When a single W impurity on a lattice site in the uppermost plane of the stepped (211) surface of Ir is calculated with rev-vdW-DF2, the height of W above the clean surface's top atoms is -0.01 Å, the displacement of W from the lattice site is 0.05 Å, the distance from W to the nearest Ir is 2.59 Å, the Bader charge of W is 0.98 e and the largest displacement of a host atom is 0.07 Å.
We ran rev-vdW-DF2 on W in place of one Si atom 2.7 Å below the Si-terminated hexagonal MoSi2(10-11) surface and found that its height of W above the clean surface's top atoms is -2.67 Å, its displacement of W from the lattice site is 0.11 Å, its distance from W to the nearest Mo is 2.57 Å, its distance from W to the nearest Si is 2.66 Å, its Bader charge of W is 0.23 e and its largest displacement of a host atom is 0.18 Å.
When the W_Al defect in the topmost plane of the Al-terminated (110) surface of Al3Ti is calculated with rev-vdW-DF2, the height of W above the clean surface's top atoms is -0.11 Å, the displacement of W from the lattice site is 0.11 Å, the distance from W to the nearest Al is 2.57 Å, the distance from W to the nearest Ti is 2.67 Å, the Bader charge of W is -1.92 e and the largest displacement of a host atom is 0.12 Å.
When W in place of one Sc atom 4.9 Å below the Al/Sc-terminated Al3Sc(111) surface is calculated with rev-vdW-DF2, the height of W above the clean surface's top atoms is -4.95 Å, the displacement of W from the lattice site is 0.03 Å, the distance from W to the nearest Al is 2.84 Å, the Bader charge of W is -1.98 e and the largest displacement of a host atom is 0.10 Å.
We ran rev-vdW-DF2 on W in place of one Zr atom 1.1 Å below the Si-terminated ZrSi2(021) surface (axes c < a < b) and found that its height of W above the clean surface's top atoms is -1.40 Å, its displacement of W from the lattice site is 0.31 Å, its distance from W to the nearest Si is 2.53 Å, its Bader charge of W is 0.25 e and its largest displacement of a host atom is 0.28 Å.
We ran rev-vdW-DF2 on Cu(100) with one Cu atom 1.8 Å below the surface replaced by W and found that its height of W above the clean surface's top atoms is -1.65 Å, its displacement of W from the lattice site is 0.10 Å, its distance from W to the nearest Cu is 2.55 Å, its Bader charge of W is 0.52 e and its largest displacement of a host atom is 0.13 Å.
We ran rev-vdW-DF2 on one tungsten atom incorporated on the silicon sublattice of NiSi at 5.0 Å below the Ni/Si-terminated (010) face (axis convention b < a < c) and found that its height of W above the clean surface's top atoms is -4.78 Å, its displacement of W from the lattice site is 0.37 Å, its distance from W to the nearest Ni is 2.39 Å, its distance from W to the nearest Si is 2.61 Å, its Bader charge of W is 0.70 e and its largest displacement of a host atom is 0.46 Å.
We ran rev-vdW-DF2 on W-doped Mo(111) (one substitutional W in the topmost layer) and found that its height of W above the clean surface's top atoms is -0.02 Å, its displacement of W from the lattice site is 0.02 Å, its distance from W to the nearest Mo is 2.46 Å, its Bader charge of W is -0.20 e and its largest displacement of a host atom is 0.02 Å.
When W in place of one Ta atom 1.3 Å below the Al-terminated Al3Ta(110) surface is calculated with rev-vdW-DF2, the height of W above the clean surface's top atoms is -1.34 Å, the displacement of W from the lattice site is 0.08 Å, the distance from W to the nearest Al is 2.62 Å, the Bader charge of W is -2.37 e and the largest displacement of a host atom is 0.04 Å.
When the W_Si defect 3.5 Å beneath the Ni-terminated (100) surface of δ-Ni2Si (axis convention b < a < c) is calculated with rev-vdW-DF2 (remark: metastable, as a structure with a displaced host atom lies lower), the height of W above the clean surface's top atoms is -3.71 Å, the displacement of W from the lattice site is 0.20 Å, the distance from W to the nearest Ni is 2.42 Å, the Bader charge of W is 0.75 e and the largest displacement of a host atom is 0.33 Å.
We ran rev-vdW-DF2 on W substituting for one Si atom at a depth of 4.5 Å in Si-terminated IrSi(011) (axis convention b < a < c) (remark: a whole plane shifted sideways, so it may depend on the slab's size) and found that its height of W above the clean surface's top atoms is -4.49 Å, its displacement of W from the lattice site is 0.52 Å, its distance from W to the nearest Ir is 2.44 Å, its distance from W to the nearest Si is 2.88 Å, its Bader charge of W is 1.18 e and its largest displacement of a host atom is 0.58 Å.
We ran rev-vdW-DF2 on W in place of one Ni atom 4.2 Å below the Al/Ni-terminated NiAl(110) surface and found that its height of W above the clean surface's top atoms is -4.10 Å, its displacement of W from the lattice site is 0.05 Å, its distance from W to the nearest Al is 2.56 Å, its distance from W to the nearest Ni is 2.88 Å, its Bader charge of W is -2.67 e and its largest displacement of a host atom is 0.14 Å.
We ran rev-vdW-DF2 on Pd(100) with one Pd atom 1.9 Å below the surface replaced by W and found that its height of W above the clean surface's top atoms is -1.88 Å, its displacement of W from the lattice site is 0.05 Å, its distance from W to the nearest Pd is 2.68 Å, its Bader charge of W is 1.21 e and its largest displacement of a host atom is 0.06 Å.
When W substituting for one Ta atom at a depth of 0.8 Å in Si-terminated TaSi2(10-12) is calculated with rev-vdW-DF2, the height of W above the clean surface's top atoms is -0.90 Å, the displacement of W from the lattice site is 0.12 Å, the distance from W to the nearest Si is 2.49 Å, the Bader charge of W is 0.12 e and the largest displacement of a host atom is 0.10 Å.
When Rh(111) with one Rh atom 4.3 Å below the surface replaced by W is calculated with rev-vdW-DF2, the height of W above the clean surface's top atoms is -4.33 Å, the displacement of W from the lattice site is 0.01 Å, the distance from W to the nearest Rh is 2.66 Å, the Bader charge of W is 1.08 e and the largest displacement of a host atom is 0.05 Å.